With HSEsol, we obtain for ordered PbZr₀.₅Hf₀.₅O₃ (space group P4mm, #99) a calculated smallest direct gap of 3.622 eV.
With DFT-PBEsol, we obtain for SrPbZn2Cl8 (space group I-4) an onset of strong absorption (10 per μm) of 4.339 eV, a reflectance at 589 nm of 12.85 %, a refractive index at 589 nm of 2.117, an extinction coefficient at 589 nm of 0.000, a refractive index at 193 nm of 1.838 and an extinction coefficient at 193 nm of 0.790.